{"formula": "rhombohedral LaNiO3", "case": "H on the O site (HO), 1 of 24 replaced", "xc": "r2SCAN", "DOS within ~0.4 eV of E_F [states/eV per atom]": 0.108, "spin polarisation near the Fermi level [%]": 66.19, "maximum site-projected spin moment [μ_B]": 1.225}